According to r²SCAN, Rh2Te3 (R-3) has a volumetric mass density of 8.37 g/cm³, an energy above the convex hull of competing phases of 11 meV per atom, a cohesive energy of 3.97 eV/atom and a density of states at the Fermi level of 0.43 per eV per atom. According to r2SCAN+rVV10, LuYC2Br2 (Cm) has a volumetric mass density of 5.98 g/cm³, an energy above the convex hull of competing phases of 34 meV per atom, a cohesive energy of 5.82 eV/atom and a density of states at the Fermi level of 0.23 per eV per atom. According to r²SCAN, CaB<sub>2</sub>O<sub>4</sub> (C2/c, No. 15) has a volumetric mass density of 2.72 g/cm³, an energy above the convex hull of competing phases of 25 meV per atom and a cohesive energy of 6.60 eV/atom. Experimentally, CaB2O4 (calciborite, Pccn) has a density of 2.87 g/cm³ (single crystal, X-ray density, X-ray diffraction). At the r²SCAN level, Rb(AsF<sub>3</sub>)(BF<sub>4</sub>) (P-1, No. 2) shows a volumetric mass density of 3.25 g/cm³, an energy above the convex hull of competing phases of 13 meV per atom and a cohesive energy of 4.44 eV/atom. According to r²SCAN, Ru<sub>2</sub>Al<sub>2</sub>Si (P-3m1, No. 164) has a volumetric mass density of 6.36 g/cm³, a cohesive energy of 5.42 eV/atom and a density of states at the Fermi level of 0.458 per eV per atom. At the GGA-PBE level, ScZrHg (I4mm) shows a volumetric mass density of 8.30 g/cm³, an energy above the convex hull of competing phases of 35 meV per atom, a cohesive energy of 3.76 eV/atom and a density of states at the Fermi level of 0.64 per eV per atom. According to r²SCAN, TaIr (Pmma) has a volumetric mass density of 19.54 g/cm³, an energy above the convex hull of competing phases of 10 meV per atom, a cohesive energy of 8.18 eV/atom and a density of states at the Fermi level of 0.70 per eV per atom. At the r2SCAN+rVV10 level, Li<sub>2</sub>VO<sub>2</sub>N (Cmc2<sub>1</sub>, No. 36) shows a volumetric mass density of 2.90 g/cm³, an energy above the convex hull of competing phases of 4 meV per atom and a cohesive energy of 5.17 eV/atom.